First-principles data

compound, system, method, remark, reaction threshold energy from thermochemistry at 0 K [eV]
gas-phase dissociative electron attachment e⁻ + GeH3(NMe2) → GeH2(NMe2) + H⁻, -, r²SCAN-D4//ωB97X-D3(BJ), not checked against measurements, 2.50
gas-phase EI fragmentation SnCl2I + e⁻ → [SnCl2]⁺ + I + 2e⁻, -, r²SCAN-D4//ωB97X-D3(BJ), not checked against measurements, 10.77
gas-phase dissociative electron attachment e⁻ + SiMeBr3 → SiMeBr2⁻ + Br, -, r²SCAN-D4//ωB97X-D3(BJ), not checked against measurements, 1.68
the gas-phase ion-pair formation e⁻ + SiCl4(PMe3) → SiCl3(PMe3)⁺ + Cl⁻ + e⁻, -, PBE0-D3(BJ)//ωB97X-D3(BJ), not checked against measurements, 5.43
gas-phase dissociative electron attachment e⁻ + Cu(acac)(NCMe) → Cu(NCMe)⁻ (as loosely held pieces) + acac, "NCMe: acetonitrile, acac: acetylacetonato", PBE0-D3(BJ)//ωB97X-D3(BJ), not checked against measurements, 2.91
gas-phase dissociative electron attachment e⁻ + SnCl3(NEt2) → SnCl2(NEt2) + Cl⁻, -, B2GP-PLYP-D3(BJ)//ωB97X-D3(BJ), not checked against measurements, -0.25
the gas-phase dissociative electron attachment e⁻ + SnCl3(OSiMe3) → SnCl2(OSiMe3)⁻ + Cl, -, B2GP-PLYP-D3(BJ)//ωB97X-D3(BJ), not checked against measurements, -0.40
dissociative electron capture by Ga(OAc) in the gas phase to form Ga⁻ and OAc, -, B2GP-PLYP-D3(BJ)//ωB97X-D3(BJ), not checked against measurements; an atom's spin-orbit lowering may be too small, 4.54
dissociative electron attachment to gas-phase ZnClI yielding I⁻ and ZnCl, -, PBE0-D3(BJ)//ωB97X-D3(BJ), not checked against measurements, 0.27
Au⁺ + S + 2e⁻ channel of gas-phase AuS electron ionization, -, ωB97M-V//ωB97X-D3(BJ), "not checked against measurements; includes a large, rough spin-orbit shift", 11.56
electron-induced dipolar dissociation of gaseous TeO2(OH) into O⁻ and TeO(OH)⁺, -, CCSD(T)//ωB97X-D3(BJ), not checked against measurements, 9.75
gas-phase ion-pair formation e⁻ + GaMe2(iPr) → GaMe(iPr)⁺ + CH3⁻ + e⁻, -, ωB97M-V//ωB97X-D3(BJ), not checked against measurements, 8.92
gas-phase dissociative electron attachment e⁻ + Y(MeCp)3 → Y(MeCp)2 + MeCp⁻, -, PBE0-D3(BJ)//ωB97X-D3(BJ), not checked against measurements, 2.33
the gas-phase ion-pair formation e⁻ + Ti(NH2)4 → Ti(NH2)3⁺ + NH2⁻ + e⁻, -, B2GP-PLYP-D3(BJ)//ωB97X-D3(BJ), not checked against measurements, 9.34
gas-phase dissociative electron attachment e⁻ + AlH(SiMe3) → Al(SiMe3) + H⁻, -, r²SCAN-D4//ωB97X-D3(BJ), not checked against measurements, 1.90
dissociative electron attachment to gas-phase ReI3 yielding ReI2⁻ + I, -, PBE0-D3(BJ)//ωB97X-D3(BJ), not checked against measurements, 0.05